Computed values

bare Ru(0001), reaction Hf(NMe2)4 → C8H23HfN4* + H* (by C-H scission; Hf(NMe2)4 = tetrakis(dimethylamido)hafnium) at a full inhibitor layer of benzenethiol (bound by PhSH → C6H5* + S* + ½ H2; 1.9 per nm²), less one molecule per cell,, 1.57 nm² cell / optB88-vdW//r2SCAN+rVV10 (remark: not checked against measurements) / transition-state energy relative to the separated reactants -0.90 eV / reaction barrier from the adsorbed state 0.61 eV / ΔETS = ETS(with inhibitor) − ETS(without inhibitor), best site on each surface 1.83 eV / ΔE, separated reactants → adsorbed products -1.73 eV
silicon-rich amorphous SiN:H containing 13 at.% hydrogen (modeled as Si₅₂N₅₆H₁₆), reaction Si-N + NH3 → Si-NH2 + H-N of one molecule with one Si-N bond, at one 1.71 Å bond picked as typical, with the attacked Si bonded to 1 H and 3 N, and the leaving N to 3 Si at angles of 115° and 118° to the bond / rev-vdW-DF2 on r2SCAN+rVV10 geometries (remark: barely checked against measurements; the glass is a bond-switching model; probably about 0.2 eV too low, to judge by coupled cluster on molecules; the attacked bond doesn't fully break; includes a lasting rearrangement of the glass) / transition-state energy relative to the gas-phase molecule and pristine glass 2.97 eV
clean (100) surface of TiN, reaction Ru(EtCp)2 → C14H17Ru* + H* (by C-H scission, on the surface's metal atoms; Ru(EtCp)2 = bis(ethylcyclopentadienyl)ruthenium) at a full inhibitor layer of hexanethiol (bound by HexSH → C6H13S* + ½ H2; 5.6 per nm²), 1.78 nm² cell / optB88-vdW//r2SCAN+rVV10 (remark: not checked against measurements; from a constrained structure, not a true saddle) / transition-state energy relative to the separated reactants 6.47 eV / ΔETS = ETS(with inhibitor) − ETS(without inhibitor), best site on each surface 6.25 eV
non-crystalline Ta₂O₅ with 4.7 surface OH groups per square nanometer, reaction O-H* + MoO2Cl2 → O-MoO2Cl* + HCl at a full inhibitor layer of butanethiol (bound by BuSH + OH* → C4H9S* + H2O; 3.1 per nm²), 1.27 nm² cell / optB88-vdW//r2SCAN+rVV10 (remark: not checked against measurements; one patch of a glass that a learned potential made; the slab has a lower form) / transition-state energy relative to the separated reactants -0.03 eV / reaction barrier from the adsorbed state 0.90 eV / ΔETS = ETS(with inhibitor) − ETS(without inhibitor), best site on each surface 1.23 eV / ΔE, separated reactants → adsorbed products -0.48 eV / ΔE_rxn (separated reactants → separated products) -0.12 eV
clean Mo(110) surface, reaction MoCl5 → MoCl5* (between the inhibitors) at a full inhibitor layer of butanal (bound by butanal → C4H7O* + ½ H2; 5.9 per nm²), 1.54 nm² cell / r2SCAN+rVV10 (remark: not checked against measurements; the inhibitors move aside, over an unknown barrier; the top may be a constrained point on the way into the layer) / transition-state energy relative to the separated reactants -0.64 eV
amorphous Al2O3 with 7.2 OH per nm², reaction [C4H12NSi]* + Mo(CO)6 → [C4H12NSi]Mo(CO)5* + CO at a full inhibitor layer of bis(dimethylamino)dimethylsilane (bound by SiMe2(NMe2)2 + H* → SiC4H12N* + C2H7N; 1.8 per nm²), 1.11 nm² cell / HSE06-D3(BJ)//r2SCAN+rVV10 (remark: not checked against measurements; an unconfirmed saddle; one patch of a glass that a learned potential made; the slab has a lower form) / transition-state energy relative to the separated reactants 1.37 eV / reaction barrier from the adsorbed state 1.95 eV
SiO₂ (amorphous, ordinary density, from bond switching), reaction Si-O + H2O → Si-OH + H-O of one molecule with one Si-O bond, at one 1.61 Å bond picked as typical, with the attacked Si bonded to 4 O, and the leaving O to 2 Si at an angle of 166° to the bond / r2SCAN+rVV10 (remark: barely checked against measurements; the glass is a bond-switching model; probably about 0.2 eV too low, to judge by coupled cluster on molecules; the highest of 2 saddles; the attacked bond doesn't fully break; a higher saddle may lie on the way) / transition-state energy relative to the gas-phase molecule and pristine glass 1.50 eV / activation energy relative to the molecule's lowest-energy state next to the bond 1.91 eV
amorphous Si3N4 with 4.3 NH2 and 4.3 NH per nm², reaction Mo(CO)6 → MoC6O6(NH2)* (in which the surface's Si-N bond parts, with what it took from the surface in brackets) at a full inhibitor layer of benzenethiol (bound by PhSH + NH2* → C6H5S* + NH3; 3.4 per nm²), 1.16 nm² cell / ωB97M-V//r2SCAN+rVV10 (remark: not checked against measurements; its edge-sharing tetrahedra may be unusually reactive; one patch of a glass that a learned potential made; the slab has a lower form) / transition-state energy relative to the separated reactants 2.67 eV / reaction barrier from the adsorbed state 3.21 eV / ΔETS = ETS(with inhibitor) − ETS(without inhibitor), best site on each surface 1.50 eV / ΔE, separated reactants → adsorbed products 0.98 eV
borophosphosilicate glass with three B and two P to 14 Si (modelled as Si28B6P4O75), reaction Si-O + HF → Si-F + H-O of one molecule with one Si-O bond, at one 1.6 Å bond picked for a low transition state, with the attacked Si bonded to 4 O, and the leaving O to 2 Si at an angle of 138° to the bond / r2SCAN+rVV10 (remark: barely checked against measurements; the glass is a bond-switching model; probably about 0.2 eV too low, to judge by coupled cluster on molecules; the highest of 2 saddles) / transition-state energy relative to the gas-phase molecule and pristine glass 0.47 eV / activation energy relative to the molecule's lowest-energy state next to the bond 0.89 eV
organosilicate glass (SiCOH) with one methyl group to three Si (modelled as Si30C10O55H30), reaction Si-CH3 + NH3 → Si-NH2 + CH4 of one molecule with one Si-CH3 bond, at one 1.83 Å bond picked as typical, with the attacked Si bonded to 3 O and 1 C, and the leaving C to 3 H and 1 Si at angles of 110°, 111° and 111° to the bond / r2SCAN on r2SCAN+rVV10 geometries (remark: barely checked against measurements; the glass is a bond-switching model; probably about 0.2 eV too low, to judge by coupled cluster on molecules) / transition-state energy relative to the gas-phase molecule and pristine glass 2.29 eV / activation energy relative to the molecule's lowest-energy state next to the bond 2.51 eV
non-crystalline HfO₂ with 6.7 surface OH groups per square nanometer, reaction [C6H6N]* + HfCp(NMe2)3 → NMe2* + [C6H6N]Hf(C5H5)(NMe2)2 (HfCp(NMe2)3 = (cyclopentadienyl)tris(dimethylamido)hafnium) at a full inhibitor layer of aniline (bound by aniline + OH* → C6H6N* + H2O; 4.2 per nm²), 1.19 nm² cell / rev-vdW-DF2//r2SCAN+rVV10 (remark: not checked against measurements; from a constrained structure, not a true saddle; one patch of a glass that a learned potential made) / transition-state energy relative to the separated reactants 2.94 eV / reaction barrier from the adsorbed state 3.59 eV
bare W(110), reaction MoO2Cl2 → MoOCl2* + O* at a full inhibitor layer of butanethiol (bound by BuSH → C4H9* + S* + ½ H2; 2.7 per nm²), 1.48 nm² cell / rev-vdW-DF2//r2SCAN+rVV10 (remark: not checked against measurements; from a constrained structure, not a true saddle; the inhibitors move aside, over an unknown barrier) / transition-state energy relative to the separated reactants -2.84 eV / ΔETS = ETS(with inhibitor) − ETS(without inhibitor), best site on each surface 1.53 eV
methyl-terminated OSG (SiCOH) with Me/Si = 1.0 (Si₂₂C₂₂O₃₃H₆₆ cell), reaction Si-CH3 + H2O → Si-OH + CH4 of one molecule with one Si-CH3 bond, mean over 3 typical bonds / rev-vdW-DF2 on r2SCAN+rVV10 geometries (remark: barely checked against measurements; the glass is a bond-switching model; probably about 0.2 eV too low, to judge by coupled cluster on molecules) / transition-state energy relative to the gas-phase molecule and pristine glass 1.79 eV / activation energy relative to the molecule's lowest-energy state next to the bond 2.02 eV
glassy phosphosilicate network of composition Si₃₂P₄O₇₄ with 0.125 P atoms per Si, reaction P=O + H2O → P(OH)-OH of one molecule with one P=O bond, at one 1.45 Å bond picked as typical, with the attacked P bonded to O at 1.45, O at 1.55, O at 1.55 and O at 1.59 Å, and the double bond's O to 1 P / rev-vdW-DF2 on r2SCAN+rVV10 geometries (remark: barely checked against measurements; the glass is a bond-switching model; probably about 0.2 eV too low, to judge by coupled cluster on molecules) / transition-state energy relative to the gas-phase molecule and pristine glass 1.00 eV / activation energy relative to the molecule's lowest-energy state next to the bond 1.47 eV
amorphous SiBCN containing 8 atomic percent hydrogen (modeled as Si₂₈B₂₄N₅₄C₈H₁₀), reaction Si-N + NH3 → Si-NH2 + H-N of one molecule with one Si-N bond, at one 1.71 Å bond picked for a low transition state, with the attacked Si bonded to 2 N and 1 C, and the leaving N to 3 Si at angles of 112° and 114° to the bond / r2SCAN on r2SCAN+rVV10 geometries (remark: barely checked against measurements; the glass is a bond-switching model; this glass's gap and easiest reactions may be those of defects; probably about 0.2 eV too low, to judge by coupled cluster on molecules; the attacked bond doesn't fully break) / transition-state energy relative to the gas-phase molecule and pristine glass -0.13 eV / activation energy relative to the molecule's lowest-energy state next to the bond 1.48 eV
clean Cu(111) surface, reaction RuO4 → RuO3* + O* at a full inhibitor layer of 2,2,6,6-tetramethyl-3,5-heptanedione (enol) (bound by Hthd → C11H19O2* + ½ H2; 1.3 per nm²), 1.48 nm² cell / rev-vdW-DF2//r2SCAN+rVV10 (remark: not checked against measurements; from a constrained structure, not a true saddle; the inhibitors move aside, over an unknown barrier) / transition-state energy relative to the separated reactants -2.43 eV / reaction barrier from the adsorbed state 0.56 eV / ΔETS = ETS(with inhibitor) − ETS(without inhibitor), best site on each surface -0.64 eV
porous OSG low-k dielectric (SiCOH) with Si:CH3 = 3:2 (represented by Si₂₇C₁₈O₄₅H₅₄), reaction Si-CH3 + H2 → Si-H + CH4 of one molecule with one Si-CH3 bond, mean over 3 typical bonds / PBE0-D3(BJ) on r2SCAN+rVV10 geometries (remark: barely checked against measurements; the glass is a bond-switching model; probably about 0.2 eV too low, to judge by coupled cluster on molecules) / transition-state energy relative to the gas-phase molecule and pristine glass 2.99 eV / activation energy relative to the molecule's lowest-energy state next to the bond 3.08 eV
model native oxide of Mo: a-MoO₃, 4.1 OH nm⁻², reaction [C4H9O3P]H* + HfCl4 → [C4H9O3P]HfCl3* + HCl at a full inhibitor layer of butylphosphonic acid (bound by BuPO3H2 + OH* → PC4H10O3* + H2O; 3.4 per nm²), less one molecule per cell,, 1.46 nm² cell / rev-vdW-DF2//r2SCAN+rVV10 (remark: not checked against measurements; a structure isn't fully relaxed; from a constrained structure, not a true saddle; one patch of a glass that a learned potential made; the reference layer relaxed to a lower form) / transition-state energy relative to the separated reactants -0.59 eV / reaction barrier from the adsorbed state 0.39 eV
amorphous HfSiO4, reaction Hf-O + H2 → Hf-H + H-O of one molecule with one Hf-O bond, at one 2.06 Å bond picked as typical, with the attacked Hf bonded to 6 O, and the leaving O to 3 Hf at angles of 111° and 115° to the bond / r2SCAN+rVV10 (remark: barely checked against measurements; a learned potential made the glass; other bonds change too; probably about 0.2 eV too low, to judge by coupled cluster on molecules; the search is unsure in glasses with a metal; the attacked bond doesn't fully break) / transition-state energy relative to the gas-phase molecule and pristine glass 1.62 eV / activation energy relative to the molecule's lowest-energy state next to the bond 1.65 eV
borosilicate glass (BSG) with 4 B atoms per 15 Si atoms (Si₃₀B₈O₇₂ cell), reaction B-O + H2O → B-OH + H-O of one molecule with one B-O bond, at one 1.36 Å bond picked as typical, with the attacked B bonded to 3 O, and the leaving O to 1 B and 1 Si at an angle of 150° to the bond / r2SCAN on r2SCAN+rVV10 geometries (remark: barely checked against measurements; the glass is a bond-switching model; probably about 0.2 eV too low, to judge by coupled cluster on molecules) / transition-state energy relative to the gas-phase molecule and pristine glass 0.75 eV / activation energy relative to the molecule's lowest-energy state next to the bond 1.12 eV
m-ZrO₂(-111) hydroxylated with 4.5 bridging OH nm⁻², reaction [C4H11O3P]* + Ru(tmm)(CO)3 → [C4H11O3P]Ru(tmm)(CO)2* + CO (Ru(tmm)(CO)3 = tricarbonyl(trimethylenemethane)ruthenium) at a full inhibitor layer of butylphosphonic acid (bound by BuPO3H2 + OH* → PC4H10O3* + H2O; 4.5 per nm²), 1.33 nm² cell / rev-vdW-DF2//r2SCAN+rVV10 (remark: not checked against measurements; an unconfirmed saddle; the reference layer relaxed to a lower form) / transition-state energy relative to the separated reactants 1.74 eV / reaction barrier from the adsorbed state 2.24 eV
a-SiO_x with x = 1.75 (simulation cell: Si₄₀O₇₀), reaction Si-O + H2O → Si-OH + H-O of one molecule with one Si-O bond, mean over 3 typical bonds / PBE0-D3(BJ) on r2SCAN+rVV10 geometries (remark: barely checked against measurements; the glass is a bond-switching model; probably about 0.2 eV too low, to judge by coupled cluster on molecules; a higher saddle may lie on the way; at some sites a higher saddle may lie on the way) / transition-state energy relative to the gas-phase molecule and pristine glass 1.40 eV / activation energy relative to the molecule's lowest-energy state next to the bond 1.82 eV
amorphous SiO2 with one OH group to six Si (modelled as Si36O75H6), reaction Si-OH + NH3 → Si-NH2 + H2O of one molecule with one Si-OH bond, at one 1.61 Å bond picked for a low transition state, with the attacked Si bonded to 4 O, and the leaving O to 1 H and 1 Si at an angle of 125° to the bond / PBE0-D3(BJ) on r2SCAN+rVV10 geometries (remark: barely checked against measurements; the glass is a bond-switching model; probably about 0.2 eV too low, to judge by coupled cluster on molecules) / transition-state energy relative to the gas-phase molecule and pristine glass 0.98 eV